First-principles data

Compound; Symmetry; Case; Functional; Shortest Ti–Ti distance [Å]; Minimum interatomic distance r_min for Ti-Si pairs [Å]; Shortest Si–Si distance [Å]
orthorhombic TiSi2; #63; randomly distributed Si vacancies, 6.1 per 100 lattice sites, or 9% of the Si sites; PBEsol; 3.10; 2.48; 2.33